TASK run on O_i point defect near the interface of a-HfO2 on a-In3GaZn2O8, in amorphous HfO2, 0.8 Å from interface 2, coordinated by 3 Hf and 1 Zn in charge state 0 and by 3 Hf and 1 Zn in charge state -2 (remark: one site in one model; the same calculation in HSE06 missed its lab check) finished: (0/-2) charge transition level above the a-In3GaZn2O8 VBM = 0.95 eV
r2SCAN run on N on O's site near the interface of amorphous Al2O3 on amorphous In3GaZn2O8, 6.9 Å into the amorphous In3GaZn2O8 from interface 1 (remark: one site in one model; a metastable level in HSE06; the glass itself may hold the carrier; includes a wider rearrangement of the stack; the same calculation in HSE06 missed its lab check) finished: (+3/+2) charge transition level above the a-In3GaZn2O8 VBM = 0.94 eV, (+2/+1) charge transition level above the a-In3GaZn2O8 VBM = 1.05 eV, (+1/0) charge transition level above the a-In3GaZn2O8 VBM = 0.85 eV